Simulation summary

Formula; Symmetry; System; Method; Remark; Result
CuF3; -; O incorporated on the F sublattice (O_F) in a sheet, 1/24 substitution; r2SCAN; doubtful; CBM depth below vacuum 8.43 eV
SrMg9Y2; R-3m; -; r2SCAN; -; "lattice constant a 6.132 Å; lattice parameter c 29.68 Å"
TiTaMo2; P4/mmm; Hf incorporated on the Ta sublattice (Hf_Ta), 1/8 substitution; r2SCAN+SOC; -; density of states N(E) averaged over approximately E_F ± 0.4 eV 1.214 states/eV per atom
In2AlAs2Sb; Cm; (010) face, slab thickness = 8.6 Å; PBEsol; -; IP 4.90 eV
La6AgAu3; Amm2; -; r2SCAN; -; "volumetric mass density 8.781 g/cm^3; mean NN distance 3.213 Å; lattice constant a 5.383 Å; unit-cell edge length b 5.394 Å; lattice parameter c 19.96 Å; mean interatomic distance between gold and its 8 nearest neighbouring atoms 3.260 Å"
Ru2Ni2Cu; I4/mmm; (110) face, slab thickness = 5.5 Å; HSE06; doubtful: it includes the strain energy of another functional's geometry; E_surf 2.50 J/m2
InTeS2; R-3m; (11-20) face, slab thickness = 3.8 Å; r2SCAN; doubtful; WF 5.44 eV
SrMg8Zn4; I4/mmm; -; vdW-DF2; -; density of states N(E) averaged over approximately E_F ± 0.4 eV 0.409 states/eV per atom
PbGeI4; C2/m; freestanding sheet, 4 monolayers; LDA; -; IP 6.29 eV
Ti2W; P21/m; (010) face, slab thickness = 11.2 Å; HSE06; -; density of states N(E) averaged over approximately E_F ± 0.2 eV 0.809 states/eV per atom
Nb4VMo3Cr16; P-43m; -; PET-OMat-S (machine-learned potential); -; mean atomic volume 13.5 Å³ per atom
spinel Mg2VO4; -; -; PBEsol+DMFT; -; "largest long-lived d-shell local moment in the paramagnetic state 0.972 μ_B; highest instantaneous on-site magnetic moment of the d electrons 1.525 μ_B"